PBEsol run on K2PbHgCl6 (space group R3) finished: electron effective mass = 0.46 m₀
LDA run on Al2Si2O7 (space group C2/m, no. 12) finished: electron effective mass = 0.43 m₀
MVS run on K3MoO3F3 (space group R3) finished: electron effective mass = 3.43 m₀
PBEsol run on ordered Lu2Te2.5S0.5 (space group Pm, no. 6) (remark: doubtful) finished: electron effective mass = 0.41 m₀
r²SCAN run on Cd5S2Te3 (space group Imm2) finished: electron effective mass = 0.10 m₀
r²SCAN run on NaRhTe2 (space group R3m, no. 160) finished: electron effective mass = 0.22 m₀
SCAN+rVV10 run on Mg2BiSbO6 (space group R-3, no. 148) finished: electron effective mass = 0.80 m₀
HSE06 run on Hg2Zn3S2Te3 (space group Imm2) finished: electron effective mass = 0.09 m₀
v2-sregTM run on Cd4SbAsCl2 (space group I-4, no. 82) finished: electron effective mass = 0.11 m₀
MVS run on GaBr2I (space group P6_3/mmc, no. 194) finished: electron effective mass = 0.66 m₀
mBJ run on MgAu2SiTe4 (space group I-42m, no. 121) finished: electron effective mass = 0.08 m₀
HSE06 run on Be2GeTiP4 (space group I-4, no. 82) finished: electron effective mass = 0.43 m₀